Calculated properties

The (010) surface of PuCoC<sub>2</sub> [No. 38] (6.7 Å film) was studied in PBEsol (remark: doubtful), where its work function φ equals 3.99 eV. The (001) surface of La<sub>3</sub>Co [No. 62] (9.7 Å film) was studied in AM05, where its work function φ equals 1.52 eV. Within r2SCAN, a (010)-cut slab of Cr<sub>2</sub>O<sub>3</sub> (about 8 Å thick, with V for the outermost Cr) is found to have a work function φ of 4.32 eV. The (100) surface of TiIrAu [No. 12] (13.1 Å film) was studied in HSE06, where its work function φ equals 4.68 eV. Within r2SCAN, the (10-10) surface of Sc3Ru2NiSn3 [P-62m] (19.2 Å film) is found to have a work function φ of 3.94 eV. The (010) surface of AgCu<sub>5</sub> [No. 65] (5.5 Å film) was studied in HSE06, where its work function φ equals 4.39 eV. The (001) surface of Hf<sub>2</sub>CuSi<sub>4</sub> [No. 63] (7.3 Å film) was studied in HSE06, where its work function φ equals 4.29 eV. Within r2SCAN, the (001) surface of Ca2Ni2Ga3 [C2/m] (12.3 Å film) is found to have a work function φ of 3.57 eV. The (001) surface of CoAl<sub>12</sub> [No. 204] (11.1 Å film) was studied in r2SCAN, where its work function φ equals 4.07 eV. The (100) surface of Hf<sub>2</sub>CuGa<sub>2</sub> [No. 127] (9.5 Å film) was studied in PBEsol, where its work function φ equals 4.02 eV. A (001) film of Ca3Mg2In2 (about 10 Å thick (on the ordered crystal's own axes), with Sr for the outermost Ca) was studied in HSE06, where its work function φ equals 2.28 eV. The (100) surface of Ti<sub>4</sub>Mo [No. 87] (3.6 Å film) was studied in HISS, where its work function φ equals 3.48 eV.